Simulation summary

(001)-oriented TiNi2Cu surface (Pmmn), d_slab = 4.4 Å
functional: HSE06 hybrid DFT
average DOS within approximately ±0.2 eV of the Fermi level: 0.609 states/eV per atom

(001)-oriented Y2PbTe4 surface (C2/m), d_slab = 13.6 Å
functional: r2SCAN meta-GGA
E_vac − E_CBM: 4.97 eV

(100)-oriented SrAg2GeSi surface (I4mm), d_slab = 6.6 Å
functional: HISS
remark: doubtful: it includes the strain energy of another functional's geometry
surface energy: 0.99 J/m²

FeCr2Se4 (C2/m)
functional: r2SCAN meta-GGA
net magnetic moment μ: 1.43 Bohr magnetons per atom

PtPdV6SiGe3 (Pm)
functional: HSE06 hybrid DFT
calculated band gap E_g: 0.00 eV

ZrNb2Te6 (C2/m)
functional: DFT-LDA
remark: doubtful: it includes the strain energy of another functional's geometry
formation energy per atom: -0.56 eV atom⁻¹

NbPd2Al (P4/mmm), Nb_Pd (q = 0), 32 atoms/cell
functional: r2SCAN meta-GGA
avg. 1NN radial relaxation around the defect (+ outward, − inward): 0.027 Å
largest displacement of a host atom: 0.055 Å

bcc tantalum, Hf_Ta, 1/32 substitution
functional: r2SCAN meta-GGA
cell parameter a: 3.315 Å
⟨d_NN⟩ (dopant site, 8-fold coordination): 2.919 Å
relative variation of the volume per atom: 0.545 %

(010)-oriented Al2Si2O7 surface (C2/m), d_slab = 12.2 Å
functional: r2SCAN+D3(BJ)
valence band maximum below the vacuum level: 7.74 eV

SrRh2As2 (I4/mmm), Pb_As, 1/10 substitution
functional: DFT (PBEsol)
average DOS within approximately ±0.4 eV of the Fermi level: 0.635 states/eV per atom

(100)-oriented MoRh2 surface (Pnma), d_slab = 7.1 Å
functional: BEEF-vdW
average DOS within approximately ±0.2 eV of the Fermi level: 1.202 states/eV per atom

magnesium germanium nitride (I-42d)
functional: DFT (PBEsol)
elastic stiffness coefficient c13: 135.5 GPa
elastic stiffness coefficient c33: 176.1 GPa
elastic stiffness coefficient c44: 134.7 GPa
Poisson's ratio (Hill): 0.283
longitudinal wave velocity of the polycrystalline aggregate: 7.691 km s⁻¹
aggregate shear-wave velocity V_S: 4.230 km s⁻¹